{"compound": "Na3Cr2Ti3O10", "space_group": "P2/m", "method": "r²SCAN+U", "density [g/cm³]": 3.92, "energy above competing phases [meV/atom]": 64}
{"compound": "ZnV2O6", "space_group": "P-1", "lab value": "ZnV2O6 (C2): density = 4350 kg/m³", "method": "r²SCAN", "density [g/cm³]": 2.00, "cohesive energy [eV/atom]": 5.40}
{"compound": "MnCoSi4", "space_group": "P4/mmm", "method": "r²SCAN", "density [g/cm³]": 4.96, "cohesive energy [eV/atom]": 4.66, "states at Fermi level [per eV per atom]": 0.458}
{"compound": "La2IrIn", "space_group": "Fm-3m", "method": "PBE", "net magnetic moment [μB per atom]": 0.00}
{"compound": "MgBeSi2N4", "space_group": "I-4", "method": "PBE", "volume [Å³ per atom]": 9.7}
{"compound": "Hg9O8Cl2", "space_group": "P-1", "method": "r²SCAN+rVV10", "net magnetic moment [μB per atom]": 0.00}
{"compound": "CaMgSi2O4(OH)4", "space_group": "P1", "method": "r²SCAN+rVV10", "volume [Å³ per atom]": 9.3}
{"compound": "LuCu2ScS4", "space_group": "P3m1", "method": "HSEsol", "volume [Å³ per atom]": 18.5}
{"compound": "MgMn2(BO3)2", "space_group": "P21212", "method": "r²SCAN", "net magnetic moment [μB per atom]": 0.00}
{"compound": "Rb3Sb7", "space_group": "R3m", "method": "r²SCAN+rVV10", "calculated band gap [eV]": 0.81}
{"compound": "Co3O(SeO4)(OH)4", "space_group": "P1", "method": "r²SCAN+U", "density [g/cm³]": 4.18}
{"compound": "Si2O3ClF", "space_group": "Pc", "method": "r²SCAN+rVV10", "step in the vacuum level across a free layer [eV]": 0.26}